Calculated properties

When Li2RuSi (space group P4_2/mmc, no. 131) is calculated with r²SCAN, the net spin moment is 0.00 Bohr magnetons per atom.